According to SevenNet-l3i5 (machine-learned potential), InLa6Zn (space group #139) (remark: doubtful: it relaxed to a cell whose proportions differ from the given one's by over 8%; without LO-TO splitting) has a highest Γ-point phonon frequency of 91 cm^-1.